First-principles data

When alpha-GeSe (ε_biax = +2% in the (100) plane) is calculated with DFT-LDA, the energy relative to the unstrained cell is 5.722 meV/atom and the mean in-plane stress, positive in tension is 2.054 GPa.
We ran MACE-MPA-0 (machine-learned potential) on WMo7N8 [#156] (ε_biax = -0.5% in the (0001) plane) (remark: doubtful) and found that its volume is 10 Å³/atom.
When HfWCo [#69] (ε_biax = +0.75% in the (100) plane) is calculated with DFT (PBE), the density of states within about 0.2 eV of the Fermi level is 0.804 states/eV per atom.
When SnSi2C3 [#119] (ε_biax = +2.4% in the (001) plane) is calculated with MACE-MPA-0+D3(BJ) (machine-learned potential), the energy relative to the unstrained cell is 11.28 meV/atom and the mean in-plane stress, positive in tension is 6.202 GPa.